DFT results

## monoclinic hafnium dioxide (P21/c), Sc_{Hf}–Ti_{Hf}, charge 0, spin 1/2, about C1 symmetry, nucleus: Sc with 7 O at 2.12 to 2.32 Å, part of the defect, 2.19 Å from the atom with the most spin
r²SCAN on HSE06 geometries results
remark: transition-metal guests' couplings missed their lab check; a lower, rearranged state exists
⁴⁵Sc isotropic hfc constant: -13.7 MHz
(A∥ − a_iso)/2 for the ⁴⁵Sc nucleus: 0.28 MHz